{"formula": "zinc blende HgTe", "xc": "r2SCAN+rVV10", "hyperbolic bandwidth [eV]": 0.00, "C* (CIE L*C*h)": 7, "L* value": 68, "a* (+ red, − green)": 1, "b* color value (+ yellow, − blue)": 7, "solar absorptance α_s (flat surface) [%]": 64}
{"formula": "tetragonal BaCa₂LaIr", "sg": "P4/mmm", "xc": "DFT (r2SCAN)", "hyperbolic bandwidth [eV]": 0.00, "C* (CIE L*C*h)": 7, "L* value": 79, "a* (+ red, − green)": 1, "b* color value (+ yellow, − blue)": 7, "minimum plasma energy over polarizations [eV]": 2.53}
{"formula": "rock-salt TaC", "sg": "Fm-3m", "xc": "r2SCAN+rVV10", "hyperbolic bandwidth [eV]": 0.00, "C* (CIE L*C*h)": 29, "L* value": 82, "a* (+ red, − green)": -2, "b* color value (+ yellow, − blue)": 29, "minimum plasma energy over polarizations [eV]": 8.48}
{"formula": "1T-TaS2", "sg": "P-3m1", "xc": "DFT (r2SCAN)", "hyperbolic bandwidth [eV]": 0.30, "C* (CIE L*C*h)": 22, "L* value": 71, "a* (+ red, − green)": -3, "b* color value (+ yellow, − blue)": 21, "minimum plasma energy over polarizations [eV]": 2.15}